Formula & Symmetry & System & Method & Δz above the unrelaxed step-edge atoms [Å] & Lateral position relative to the bulk-terminated step edge (lower-terrace side positive) [Å] & Shortest Mn-Cu interatomic distance [Å] \\
\hline
cubic copper & Fm-3m & Mn impurity on the (100) surface, stepped (9 -1 1) surface without reconstruction, 11.4 Å terraces, steps parallel to [011], one first-layer Cu at the bottom of the step replaced by Mn every 7.6 Å along the step & PBEsol & -1.63 & 1.35 & 2.51 \\